Simulation summary

Q: What does r²SCAN+rVV10 give for CoSe (P4/nmm, No. 129)?
A: The exfoliation energy is 29.3 meV/Å², the exfoliation energy per atom is 99 meV atom⁻¹, the single-layer electronic density of states at the Fermi energy is 0.80 per eV per atom, the monolayer WF is 4.80 eV and the layer thickness z$_{max}$ − z$_{min}$ from atomic coordinates is 2.92 angstrom.